DFT results

Compound & Symmetry & System & Method & Cleavage energy [J m⁻²] \\
\hline
VLuS6 & Pm & sheet, 2-layer stack & PBE+D3(BJ) & 0.48 \\